Simulation summary

With optB88-vdW, we obtain for Ti6PdSn (P3) (remark: doubtful: it includes the strain energy of another functional's geometry) an energy relative to the Pm-3 order of -25.42 meV/atom. With HISS, we obtain for trigonal F$_{6}$RaRb (P$\bar{3}$) (remark: doubtful: it includes the strain energy of another functional's geometry) an energy relative to the Pm-3 order of -221.7 meV/atom. With HISS, we obtain for trigonal NiPV$_{6}$ (P3) (remark: doubtful: it includes the strain energy of another functional's geometry) an energy relative to the Pm-3 order of 10.00 meV/atom. Calculations on trigonal BiTiZr$_{6}$ (P$\bar{3}$) with HSE06 (remark: doubtful: it includes the strain energy of another functional's geometry) yield an energy relative to the Pm-3 order of 3.194 meV/atom. Calculations on Nb6PdGa (P-3) with SCAN+rVV10 (remark: doubtful: it includes the strain energy of another functional's geometry) yield an energy relative to the Pm-3 order of -25.61 meV/atom. Calculations on trigonal Cr$_{6}$SiSn (P$\bar{3}$) with HSEsol (remark: doubtful: it includes the strain energy of another functional's geometry) yield an energy relative to the Pm-3 order of -17.28 meV/atom.